Computed values

uncharged 180° domain wall in an NbOI2-type monolayer of NbOCl2, started within a pair of chains, two walls per 4 cells / GGA-PBEsol (remark: not checked against measurements; the wall may be at a saddle, and functionals differ widely) / domain wall energy (negative if stripe domains are favored): 0.90 meV/Å / wall width (from the steepest gradient between rows): 3.0 Å / polar displacement ratio u_max/u0 (peak between walls over uniform layer): 1